MnPd (P4/mmm), at 12 GPa by rVV10 (remark: not the ground state; doubtful: the average over energy may be far from the value at the Fermi level itself, and can even change the other way) => D(E) averaged from about 0.2 eV below to about 0.2 eV above EF 0.579 states/eV per atom
rhombohedral WC2 (R-3m) by PET-OMat-S (machine-learned potential) => c11 561.7 GPa, c12 283.9 GPa, c13 274.4 GPa, c33 764.5 GPa, c44 -15.62 GPa
monoclinic ordered TaW0.25Mo0.75 (C2/m) by r2SCAN-L (remark: doubtful: it includes the strain energy of another functional's geometry) => ΔE vs. Pmmm order 0.122 meV atom⁻¹
orthorhombic ordered Mo0.75W0.25Te2 (Imm2), [100] axis strained by -2.4%, remaining dimensions unchanged by r2SCAN+rVV10 (remark: doubtful: two programs disagree under rev-vdW-DF2) => strain energy 6.718 meV atom⁻¹